* aluminum nitride, germanium-for-aluminum substitution adjacent to the nitrogen self-interstitial (Ge_Al–N_i), charge -1, spin 1/2, about Cs symmetry, nucleus: Al with 4 N at 1.89 to 1.91 Å, 2.72 Å from the atom with the most spin, mean of 2 alike: HSE06 (remark: this charge is never the stable one) quadrupole coupling eQVzz/h of ²⁷Al -1.71 MHz, field-gradient asymmetry η 0.78, net spin on the atom (in its Voronoi cell) 0.043 electrons, net s spin on the atom (in its PAW sphere) -0.001 electrons, net p spin on the atom (in its PAW sphere) 0.002 electrons, net d spin on the atom (in its PAW sphere) 0.006 electrons